an M-phase (P21/c) Hf0.5Zr0.5O2 (100) film with 6 layers of metal ions and vacuum on both sides (Hf and Zr in alternate planes, with 1 × (O replaced by 2 F) on each face per 27 Å² cell) was studied in r2SCAN on r2SCAN+rVV10 geometries (remark: not checked against measurements), where its vacuum-level difference ΔE_vac between the two sides (absolute value) equals 0.01 eV.